Computed values

1. initially clean (100) surface of NbN after 2.6 N per nm² have each been replaced by 3 F, reaction N(surface) + 3/2 F2(g) → 3 F(surface) + 1/2 N2(g), 0.78 nm² supercell: rev-vdW-DF2//r2SCAN+rVV10 (remark: not checked against measurements) average reaction energy from zero to this coverage -10.43 eV
2. (0001) surface of β-Si₃N₄ at initial F and NH coverages of 6.0 and 6.0 nm⁻², respectively, after substitution of 3 F for each of 1.3 N atoms per nm², reaction N(surface) + 3 HF(g) → 3 F(surface) + NH3(g), 1.50 nm² supercell: RPBE//r2SCAN+rVV10 (remark: not checked against measurements; a rebuilt layer, which a real surface needn't reach) average reaction energy from zero to this coverage -2.11 eV, mean ΔE_rxn from 0.7 nm⁻² up to this coverage -2.11 eV